Calculated properties

r2SCAN meta-GGA gives a (21-30) slab of Au3Pt2Ba [P6/mmm, #191] a surface energy σ of 1.1 J m-2.

r²SCAN+rVV10 gives LaSrAsTe [R3m, #160] a ΔH_f of -1.9 eV atom⁻¹.

r2SCAN meta-GGA predicts that ReW5RbAsTe7 [P1, #1] has a magnetic moment of 0.0 μB per atom.

r2SCAN meta-GGA gives a (10-14) slab of Cu3Mg [R3m, #160] a surface energy σ of 1.5 J m-2.